We ran r²SCAN on the C_B defect in AlB2-type zirconium diboride (1 in 16) and found that its substitution energy is 1.94 eV. When the Mn_Ni defect in Al₄ZnNi (#97) (1 in 4) is calculated with LDA (remark: doubtful: it includes the strain energy of another functional's geometry), the substitution energy is 1.02 eV. When the Zn_In defect in copper indium sulfide (CuInS₂) (#194) (1 in 8) is calculated with PET-OMat-S (machine-learned potential), the substitution energy is 0.81 eV. We ran PBE on the Al_Ge defect in Ge₃Hf₃N₈ (#174) (1 in 6) and found that its substitution energy is -1.16 eV. We ran r²SCAN on a vanadium substitutional in niobium (Nb) (1 in 32) (remark: doubtful) and found that its substitution energy is 0.21 eV. When the N_O defect (3-fold site) in RuSc₂LaO₆ (#146) (1 in 24) is calculated with PBE (remark: doubtful: it includes the strain energy of another functional's geometry), the substitution energy is 3.00 eV. When the N_Se defect (site 1 of 3) in MoTaSe₃Te (#156) (1 in 12) is calculated with PET-OMAD-S (machine-learned potential) (remark: doubtful: it includes the strain energy of another functional's geometry), the substitution energy is -0.10 eV. We ran PBE on Be substituting for Al in Ga2AlSb3 (P3m1) (1 in 4) and found that its substitution energy is 0.78 eV.